First-principles data

## BaSnS$_2$ (#6)
WC results
calculated lowest direct bandgap: 0.698 eV
measured: BaSnS2 (monoclinic, P21/c): band gap 2.4 eV

## YAlO$_3$ (#62), -1.6% isotropic strain within the (001) plane
HSE06 results
calculated lowest direct bandgap: 7.200 eV

## LaAuO$_2$ (#166), under an applied pressure of 4 GPa
HSE06 results
calculated lowest direct bandgap: 3.751 eV

## PtN2 (Pa-3), +2.4% biaxial strain in the (001) plane, other dimensions held
GW (G0W0 from r²SCAN) results
calculated lowest direct bandgap: 1.727 eV

## CsAcSeTe (R3m)
HSE03 results
calculated lowest direct bandgap: 2.843 eV

## Be$_3$CdTe$_4$ (#215)
GLLB-SC results
calculated lowest direct bandgap: 2.780 eV

## ordered Ge$_{0.6}$Si$_{0.4}$ (#166), (0001) plane strained biaxially by +4.5%, remaining dimensions unchanged
HSE06 results
calculated lowest direct bandgap: 0.487 eV
strain energy: 52.83 meV per atom
direction-averaged in-plane stress σ$_{ip}$ (positive for tension): 7.802 GPa

## Rb2Cu2HfS4 (C222), -1.5% uniaxial strain along [001]
HSEsol results
calculated lowest direct bandgap: 3.424 eV
strain energy: 1.229 meV per atom
axial stress under uniaxial loading (tensile positive): -1.110 GPa